Simulation summary

formula & case & functional & average phosphorus–host bond length in the first atomic layer of the surface [angstrom] & mean P–host bond length with P one atomic layer below the topmost layer [angstrom] & mean P–host bond length d_avg at a site in the third atomic layer [angstrom] & average P–host bond length in the fourth layer [angstrom] & average bond length between a P atom in the sixth atomic layer and its host neighbors [angstrom] \\
\hline
bare GaAs(110) with an in-plane strain of −3.0% & neutral P atom on As's site, 1.27 nm² cell & r2SCAN+rVV10 & 2.32 & 2.34 & 2.36 & 2.34 & 2.34 \\